First-principles data

Q: What does HSE06+SOC give for the interface of Al0.1875Ga0.8125N with In0.25Al0.75N (substrate: Al0.1875Ga0.8125N(10−10))?
A: The calculated band gap of the first layer is 3.62 eV.